Calculated properties

Calculations on RbSc(CN2)2 [R-3m, #166] with r2SCAN meta-GGA yield a magnetic moment of 0.00 μB per atom.